Simulation summary

non-crystalline InGaZnO<sub>4</sub> formed by cooling at 3 kelvin per picosecond, O atom (bonded to 1 In, 1 Ga and 1 Zn; to 1 In and 1 Ga without the defect; 3.05 Å from the defect) at an O vacancy (charge 0; the missing O was bonded to 2 In, 1 Ga and 1 Zn; nearest metals Ga at 1.5 Å, Zn at 1.8 Å, In at 2.0 Å, In at 2.5 Å and Zn at 3.3 Å) | r2SCAN (remark: such values missed their lab check; a learned potential made the glass) | oxygen-17 quadrupolar coupling C_Q: 3.57 MHz | asymmetry parameter η of the electric field gradient tensor: 0.75
In-Ga-Zn oxide (amorphous, 5:1:3 metal atomic ratio), O atom (bonded to 1 In, 1 Ga and 2 Zn; 3.00 Å from the defect) at an O vacancy holding two H (charge +2; as one H on metal and a hydroxyl; the missing O was bonded to 2 In and 1 Zn; nearest metals In at 2.0 Å, In at 2.1 Å, Zn at 2.3 Å, In at 3.2 Å and Zn at 3.3 Å) | LAK on r2SCAN geometries (remark: such values missed their lab check; a learned potential made the glass) | oxygen-17 quadrupolar coupling C_Q: -1.77 MHz
amorphous Ga2O3, O atom (bonded to 3 Ga; 3.86 Å from the defect) at an O vacancy holding one H (charge +1; as H on metal; the missing O was bonded to 3 Ga; nearest metals Ga at 1.8 Å, Ga at 2.0 Å, Ga at 2.3 Å, Ga at 3.1 Å and Ga at 3.2 Å) | r2SCAN (remark: such values missed their lab check; a learned potential made the glass) | oxygen-17 quadrupolar coupling C_Q: 5.00 MHz | asymmetry parameter η of the electric field gradient tensor: 0.38
amorphous In-Ga-Zn oxide (In:Ga:Zn = 2:1:2), O atom (bonded to 3 In and 1 Zn at 2.07 to 2.20 Å), defect-free, quenched sample 3 | HSE06 on r2SCAN geometries (remark: such values missed their lab check; a learned potential made the glass) | oxygen-17 quadrupolar coupling C_Q: -2.32 MHz
In-Ga-Zn oxide (amorphous, 2:2:1 metal atomic ratio), O atom (bonded to 1 In, 1 Ga and 1 Zn at 1.82 to 2.20 Å), defect-free, melt-quenched sample 1 | HSE06 on r2SCAN geometries (remark: such values missed their lab check; a learned potential made the glass) | oxygen-17 quadrupolar coupling C_Q: -3.67 MHz
amorphous indium-gallium oxide (1:1 In:Ga), O atom (bonded to 2 In and 1 Ga at 1.86 to 2.14 Å), defect-free, melt-quenched sample 1 | LAK on r2SCAN geometries (remark: such values missed their lab check; a learned potential made the glass) | oxygen-17 quadrupolar coupling C_Q: 4.60 MHz
In-Ga-Zn oxide (amorphous, 1:1:4 metal atomic ratio), O atom (bonded to 1 In and 3 Zn; 2.80 Å from the defect) at an O vacancy holding two H (charge 0; as two H on metals; the missing O was bonded to 4 Zn; nearest metals Zn at 1.9 Å, Zn at 2.0 Å, Zn at 2.1 Å, Zn at 2.1 Å and Zn at 3.7 Å) | LAK on r2SCAN geometries (remark: such values missed their lab check; a learned potential made the glass; includes a lasting rearrangement of the glass) | oxygen-17 quadrupolar coupling C_Q: -1.37 MHz
In-Ga-Zn oxide (amorphous, 2:1:1 metal atomic ratio), O atom (bonded to 2 In and 2 Zn; 3.34 Å from the defect) at an O vacancy (charge 0; the missing O was bonded to 2 In and 2 Zn; nearest metals Zn at 1.6 Å, In at 1.9 Å, In at 2.2 Å, Zn at 2.4 Å and In at 3.5 Å) | r2SCAN (remark: such values missed their lab check; a learned potential made the glass) | oxygen-17 quadrupolar coupling C_Q: 1.49 MHz | asymmetry parameter η of the electric field gradient tensor: 0.85
amorphous indium-gallium oxide (3:1 In:Ga), O atom (bonded to 3 In at 2.08 to 2.24 Å), defect-free, melt-quenched sample 1 | LAK on r2SCAN geometries (remark: such values missed their lab check; a learned potential made the glass) | oxygen-17 quadrupolar coupling C_Q: -3.70 MHz
amorphous gallium-zinc oxide (5:1 Ga:Zn), O atom (bonded to 2 Ga and 1 Zn; 2.50 Å from the defect) at interstitial H (charge -1; as H on metal; nearest metals Ga at 1.5 Å, Ga at 1.8 Å, Ga at 3.0 Å, Ga at 3.1 Å and Ga at 3.2 Å) | r2SCAN (remark: such values missed their lab check; a learned potential made the glass; usually not the lowest form at this charge) | oxygen-17 quadrupolar coupling C_Q: 3.39 MHz | asymmetry parameter η of the electric field gradient tensor: 0.78
In-Ga-Zn oxide (amorphous, 4:1:1 metal atomic ratio), O atom (bonded to 2 In and 1 Ga; 1.96 Å from the defect) at interstitial H (charge -1; as a hydroxyl; nearest metals Zn at 2.5 Å, In at 2.8 Å, In at 2.8 Å, Ga at 3.0 Å and Ga at 3.1 Å) | HSE06 on r2SCAN geometries (remark: such values missed their lab check; a learned potential made the glass; it may ionize in a larger cell; metals trap two of the electrons, and in HSE06 such forms are almost never as stable as charge +1) | oxygen-17 quadrupolar coupling C_Q: 3.20 MHz
amorphous In-Ga-Zn oxide (In:Ga:Zn = 1:2:1), O atom (neighbours Ga at 1.83 Å (which has 4 O), Zn at 1.95 Å (4 O), In at 2.21 Å (6 O), Zn at 2.26 Å (4 O); 2.95 Å from the defect) at an O vacancy (charge 0; the missing O was bonded to 1 In, 1 Ga and 1 Zn; nearest metals Ga at 1.6 Å, Zn at 1.8 Å, In at 2.0 Å, Zn at 3.4 Å and Ga at 3.5 Å) | HSE06 on r2SCAN geometries (remark: such values missed their lab check; a learned potential made the glass) | oxygen-17 quadrupolar coupling C_Q: 2.60 MHz | asymmetry parameter η of the electric field gradient tensor: 0.81
amorphous In-Ga-Zn oxide (In:Ga:Zn = 3:1:2), O atom (bonded to 1 Ga and 3 Zn; 2.72 Å from the defect) at interstitial H (charge -1; as H on metal; nearest metals In at 1.7 Å, Zn at 2.4 Å, Zn at 2.4 Å, Zn at 2.5 Å and In at 2.8 Å) | LAK on r2SCAN geometries (remark: such values missed their lab check; a learned potential made the glass; usually not the lowest form at this charge) | oxygen-17 quadrupolar coupling C_Q: -1.82 MHz
In-Ga-Zn oxide (amorphous, 1:3:2 metal atomic ratio), O atom (bonded to 2 Ga and 1 Zn; 3.85 Å from the defect) at an O vacancy holding one H (charge +1; as H on metal; the missing O was bonded to 1 In, 1 Ga and 1 Zn; nearest metals Zn at 1.8 Å, In at 2.2 Å, Ga at 2.7 Å, Zn at 3.3 Å and Zn at 3.7 Å) | HSE06 on r2SCAN geometries (remark: such values missed their lab check; a learned potential made the glass) | oxygen-17 quadrupolar coupling C_Q: 4.10 MHz
In-Ga-Zn oxide (amorphous, 1:1:2 metal atomic ratio), O atom (bonded to 2 In and 2 Zn; 3.53 Å from the defect) at an O vacancy holding one H (charge +1; as H on metal; the missing O was bonded to 2 In and 2 Zn; nearest metals Zn at 1.8 Å, In at 2.1 Å, In at 2.3 Å, Zn at 2.5 Å and In at 3.1 Å) | HSE06 on r2SCAN geometries (remark: such values missed their lab check; a learned potential made the glass) | oxygen-17 quadrupolar coupling C_Q: -3.71 MHz
am-In<sub>2</sub>O<sub>3</sub>, O atom (bonded to 4 In; 2.40 Å from the defect) at an O vacancy holding two H (charge 0; as two H on metals; the missing O was bonded to 4 In; nearest metals In at 2.0 Å, In at 2.2 Å, In at 2.3 Å, In at 2.6 Å and In at 3.7 Å) | LAK on r2SCAN geometries (remark: such values missed their lab check; a learned potential made the glass) | oxygen-17 quadrupolar coupling C_Q: -2.44 MHz